Computed values

[MACE-MPA-0 (machine-learned potential)] Pd2RuNiGe2 (space group P-6m2) (remark: without LO-TO splitting): highest phonon wavenumber at q = 0 (without LO–TO splitting) = 222 cm⁻¹
[revPBE] hcp Cu (space group P63/mmc, No. 194) (remark: without LO-TO splitting): highest phonon wavenumber at q = 0 (without LO–TO splitting) = 229 cm⁻¹
[SevenNet-l3i5 (machine-learned potential)] Hf2Ta3C5 (space group R-3m, No. 166) (remark: without LO-TO splitting): highest phonon wavenumber at q = 0 (without LO–TO splitting) = 665 cm⁻¹
[MACE-MPA-0 (machine-learned potential)] Ni3In5Al (space group P3m1) (remark: without LO-TO splitting): highest phonon wavenumber at q = 0 (without LO–TO splitting) = 199 cm⁻¹
[PBE+D3(BJ)] ZrMoS4 (space group P-6m2, No. 187), ε_biax = -2.4% in the (0001) plane (remark: without LO-TO splitting): highest phonon wavenumber at q = 0 (without LO–TO splitting) = 441 cm⁻¹
[r²SCAN] RhNiAl2 (space group P4/mmm, No. 123) (remark: without LO-TO splitting): highest phonon wavenumber at q = 0 (without LO–TO splitting) = 411 cm⁻¹
[PET-OMat-S (machine-learned potential)] TiAs (space group Fm-3m, No. 225), (001) biaxial strain, ε∥ = -4.5%, ε⊥ = 0 (remark: without LO-TO splitting): highest phonon wavenumber at q = 0 (without LO–TO splitting) = 337 cm⁻¹
[PBE+D3(BJ)] Al2NP (space group R3m, No. 160), ε_biax = +2% in the (0001) plane (remark: without LO-TO splitting): highest phonon wavenumber at q = 0 (without LO–TO splitting) = 645 cm⁻¹